Computed values

Formula & System & Method & Remark & Surface energy per unit area (mean of both faces) [J m-2] & Relative energy ΔE referenced to monoclinic P21/c bulk [meV per cation] & Absolute electrostatic potential energy difference between the vacuum regions on either side of the slab [eV] \\
\hline
isolated slab with 8 metal-atom layers built from bulk P21/c Hf0.5Zr0.5O2 in the (111) orientation & clean slab, Hf planes alternating with Zr planes, in-plane lattice optimized, areas referred to the as-cut slab & PBEsol on r2SCAN+rVV10 geometries & not checked against measurements & 1.30 & 248.1 & 0.02 \\